Simulation summary

1. cyclo-CH2CH2CH2CH2CH2CH2 adsorption structure on Mo(111): rev-vdW-DF2 carbon–carbon bond length in the adsorbate 1.53 angstrom